Simulation summary

Formula	System	Method	Remark	Result
free pair of neutral phosphorus and lead atoms	lowest electronic state found, head-on collision, vs. center-of-mass energy	scalar-relativistic CCSD(T)	not checked against measurements	r_min at 300 eV 0.847 Å; r_min at 1000 eV 0.604 Å
free pair of neutral phosphorus and potassium atoms	lowest electronic state found, head-on collision, vs. center-of-mass energy	scalar-relativistic PBE0	not checked against measurements	r_min at 1000 eV 0.4371 Å; r_min at 3000 eV 0.276 Å
free pair of neutral titanium and platinum atoms	lowest electronic state found, head-on collision, vs. center-of-mass energy	scalar-relativistic ωB97M-V	not checked against measurements; lacks spin-orbit coupling, which matters here	r_min at 1 eV 1.675 Å; r_min at 3 eV 1.614 Å; r_min at 10 eV 1.481 Å; r_min at 30 eV 1.305 Å; r_min at 100 eV 1.071 Å
an isolated pair of neutral Ni and Br atoms	lowest electronic state found, head-on collision, by centre-of-mass energy	scalar-relativistic r2SCAN	not checked against measurements	r_min at 1000 eV 0.575 Å; r_min at 3000 eV 0.3998 Å